Crystal & System & Method & Remark & Result \\
\hline
amorphous SiO2 with 4.1 OH per nm² & reaction HCOOH → O2CH* + H* (by O-H scission, opening one of the surface's Si-O bonds), 1.45 nm² cell, gas at 10 Pa & transition-state theory on ωB97M-V//r2SCAN+rVV10 & r2SCAN+rVV10 missed its lab check on sticking probabilities; a lower path may exist; one patch of a glass that a learned potential made; the product can fall back, so it assumes a further step that takes 1 s; the slab has a lower form; with estimated vibrations & log10 of the site-normalized net reaction rate in s⁻¹ at 150 °C, with competing channels neglected -6.1; log10 of the site-normalized net reaction rate in s⁻¹ at 250 °C, with competing channels neglected -5.2; log10 of the site-normalized net reaction rate in s⁻¹ at 350 °C, with competing channels neglected -6.0; log10 of the site-normalized net reaction rate in s⁻¹ at 450 °C, with competing channels neglected -7.2 \\
pristine W(110) & reaction HfCl4 → HfCl3* + Cl* at a full inhibitor layer of diethyl sulfide (bound by Et2S → C2H5S* + C2H5*; 2.7 per nm²), 1.48 nm² cell, gas at 10 Pa & transition-state theory on optB88-vdW//r2SCAN+rVV10 & not checked against measurements; from a constrained structure, not a true saddle; the product can fall back, so it assumes a further step that takes 1 s; the top may be a constrained point on the way into the layer; with estimated vibrations & log10 of the site-normalized net reaction rate in s⁻¹ at 150 °C, with competing channels neglected -5.9; log10 of the site-normalized net reaction rate in s⁻¹ at 250 °C, with competing channels neglected -7.4; log10 of the site-normalized net reaction rate in s⁻¹ at 350 °C, with competing channels neglected -8.5 \\
amorphous Si3N4 with 4.3 NH2 and 4.3 NH per nm² & reaction N-H* + AlCl3 → N-AlCl2* + HCl, 1.16 nm² cell, gas at 10 Pa & transition-state theory on r2SCAN+rVV10 & this method missed its lab check on sticking probabilities; its edge-sharing tetrahedra may be unusually reactive; one patch of a glass that a learned potential made; the adsorbed by-product has given its proton to another atom; the slab has a lower form & log10 of the site-normalized net reaction rate in s⁻¹ at 150 °C, with competing channels neglected -1.7; log10 of the site-normalized net reaction rate in s⁻¹ at 250 °C, with competing channels neglected 1.3; log10 of the site-normalized net reaction rate in s⁻¹ at 350 °C, with competing channels neglected 3.2; log10 of the site-normalized net reaction rate in s⁻¹ at 450 °C, with competing channels neglected 4.0 \\
bare Ru(0001) & reaction C2H5O* + H2 → EtOH + H* at a full inhibitor layer of ethanol (bound by EtOH → C2H5O* + ½ H2; 5.7 per nm²), 1.57 nm² cell, gas at 10 Pa & transition-state theory on rev-vdW-DF2//r2SCAN+rVV10 & r2SCAN+rVV10 missed its lab check on layers' densities and losses; a barrierless path may exist; a higher saddle may lie on the way; includes a rearrangement of the surface; the adsorbed molecule has a nearly broken bond; the loss may only thin the layer & log10 of the site-normalized net reaction rate in s⁻¹ at 150 °C, with competing channels neglected -0.2; log10 of the site-normalized net reaction rate in s⁻¹ at 250 °C, with competing channels neglected 1.7; log10 of the site-normalized net reaction rate in s⁻¹ at 350 °C, with competing channels neglected 1.9; log10 of the site-normalized net reaction rate in s⁻¹ at 450 °C, with competing channels neglected 2.0 \\
a-Al$_2$O$_3$ with a surface OH coverage of 7.2 per nm² & reaction C3H7Cl2OSi* + H2 → C3H8Cl2OSi + H* at a full inhibitor layer of trichloro(propyl)silane (bound by Si(nPr)Cl3 + H* → SiC3H7Cl2* + HCl; 2.7 per nm²), 1.11 nm² cell, gas at 10 Pa & transition-state theory on HSE06-D3(BJ)//r2SCAN+rVV10 & r2SCAN+rVV10 missed its lab check on layers' densities and losses; one patch of a glass that a learned potential made; the loss may only thin the layer; the slab has a lower form; with estimated vibrations & log10 of the site-normalized net reaction rate in s⁻¹ at 150 °C, with competing channels neglected -23.3; log10 of the site-normalized net reaction rate in s⁻¹ at 250 °C, with competing channels neglected -18.5; log10 of the site-normalized net reaction rate in s⁻¹ at 350 °C, with competing channels neglected -15.2; log10 of the site-normalized net reaction rate in s⁻¹ at 450 °C, with competing channels neglected -12.9 \\